DFT results

Compound & Space group & Functional & Minimum direct gap minus fundamental gap from HSE06 with spin-orbit coupling [eV] & Eg(HSE06) − Eg(HSE06+SOC) [eV] \\
\hline
CsK2P11 & R32, #155 & HSE06 with spin-orbit coupling & 0.10 & 0.00 \\
aluminum oxyiodide (AlOI) & Pca21, #29 & HSE06 with spin-orbit coupling & 0.00 & 0.22 \\